Simulation summary

CuZn2MnS4 (space group I-42m) by r²SCAN -> width of hyperbolic range 0.00 eV, mean interband ε2 from 800 to 2500 nm 4.6